Computed values

When an interstitial C atom close to the interface between Al₂O₃ and 4H-SiC(0001) (1.1 Å deep in a-Al₂O₃ on Si-face 4H-SiC (0001), interface 1, bonded to 1 Al and 2 O in charge state +2, to 3 Al and 1 O in charge state -2) is calculated with HSE06 (remark: one site in one model; the defect moves or rebonds away from this site; its depth differs with its charge), the net spin moment (charge state -2) is 0.00 μB, the length of the C atom's shortest bond, to O (charge state -2) is 1.505 Å and the intrinsic atomic orbital (IAO) charge of the C atom (charge state -2) is -0.78 e.

When a surface Ga atom (bonded to 5 O; 1.7 Å below the adsorbate-free surface's top heavy atom) beside the adsorbed product of the step TiCl4 → TiCl3* + Cl* on bare (010)-oriented β-Ga₂O₃ surface (adsorbed at a surface density of 0.73 × 10¹⁴ per cm²) is calculated with HSE06 ΔSCF on r2SCAN+rVV10 geometries (remark: its lab check passed, but had no case like this; the surface is metastable, as it has a lower form; the product may have lower forms), the core-level Ga 2p3/2 binding-energy shift (relative to the substrate's own line) is 0.82 eV.

We ran ωB97M-V//ωB97X-D3(BJ) on the product complex of the gas-phase ligand exchange Ni(CH2CHCH2)Cp + SiCl(CH3)3 → NiCpCl + Si(CH2CHCH2)(CH3)3 (spin-zero state) (remark: not checked against measurements) and found that its enthalpy at 298 K relative to the separated reactants is 8.4 kJ/mol.

We ran PBE0-D3(BJ)//ωB97X-D3(BJ) on the gas-phase adduct of MoF₅ with CH₃OH preceding protonolysis to Mo(CH₃O)F₄ and HF (doublet spin state) (remark: not checked against measurements) and found that its enthalpy at 298 K relative to the separated reactants is -93.9 kJ/mol.

When the Si vacancy on Si-terminated C40 NbSi2(10-11) (top atoms shifted to the lowest form found in the cut's own cell) is calculated with RPBE (remark: not checked against measurements; its lowest form is 2 × Si vacancy plus Si adatom; this form of the face wouldn't be stable in equilibrium), the effective formation energy (against the bulk, stoichiometric crystal at 300 °C) is 0.31 eV.

We ran HSE06 on I adsorbed on free-standing single-layer 2H-MoTe₂ (remark: such sites, shapes and spins missed their lab check) and found that its height of the I atom above the sheet's outer atomic plane (charge 0) is 2.95 Å, its Bader charge of the I atom (charge 0) is -0.32 e, its net spin moment (charge -1) is 0.0 μB, its distance from the I atom to its nearest neighbour, Te (charge -1) is 3.60 Å, its height of the I atom above the sheet's outer atomic plane (charge -1) is 2.98 Å and its Bader charge of the I atom (charge -1) is -0.68 e.

We ran r2SCAN+rVV10 on rev-vdW-DF2 geometries on an ordered monolayer of the phosphonic acid C18H39O3P (R-PO(OH)2 → RPO3* + H2, R = octadecyl) on (111) face of bare nickel (grafting density 3.85 molecules/nm², 1 per simulation cell) (remark: this kind of calculation missed its lab check; such changes were mostly too negative) and found that its change in work function on coating is -0.33 eV.

When rocksalt-structured ZnO with 8.33% of its cation sites taken by Li and 8.33% by Al (fully relaxed, single Zn₄₀Li₄Al₄O₄₈ SQS) is calculated with r2SCAN+rVV10, the effective coordination number of Zn is 5.9, the mean bond length of Zn is 2.115 Å, the effective coordination number of Al is 6.0, the mean bond length of Al is 1.945 Å, the effective coordination number of Li is 5.8 and the mean bond length of Li is 2.151 Å.

When a loss peak (mostly the bend of OH bonded to two Hf) in the infrared difference spectrum (after less before, reacting groups only, field normal to the surface, 20 cm-1 line width) of the step O-HfCl3* + H2O → O-HfCl2(OH)* + HCl (earlier: HfCl4 binds at O-H and loses Cl as HCl) on amorphous HfO₂ with a surface OH density of 6.7 nm⁻² (simulation cell of 1.2 nm²) is calculated with r2SCAN+rVV10 (remark: such values missed their lab check in r2SCAN+rVV10; one small patch, and a learned potential made the glass; the product may have lower forms), the harmonic wavenumber is 1320 cm-1.

We ran HSE06 on a single O vacancy in the near-interface region of an amorphous Al₂O₃/(-201)-oriented β-Ga₂O₃ structure (1.4 Å from interface 1 on the amorphous Al₂O₃ side) (remark: one site in one model; a metastable level; a lower structure may be missing; this method missed its lab check) and found that its transition level above valence band of β-Ga2O3 (+2/+1) is 4.17 eV.

When H₂O₂* on bixbyite Y₂O₃(111) fluorinated with 3.1 bridging F per nm² (coverage 0.52 per nm², reacted: split into O2H (on Y) and H (on O), 1 O-H bond opened) is calculated with r2SCAN+rVV10 (remark: not checked against measurements; other products may be lower), the reactive adsorption energy from the gas (negative if exothermic) is -2.30 eV.

When the reaction Ge-Se + H2 → Ge-H + H-Se of one molecule with one Ge-Se bond in GeSe in the amorphous state (a 2.4 Å bond chosen as representative, in a 96° Ge–Se–Ge bridge, with 2 Se and 2 Ge on the attacked Ge and 2 Ge on the leaving Se) is calculated with r2SCAN on r2SCAN+rVV10 geometries (remark: the same calculation in r2SCAN+rVV10 missed its lab check on reaction energies; a learned potential made the glass), the reaction energy (from the free gas and the empty glass, negative if favourable) is 1.20 eV.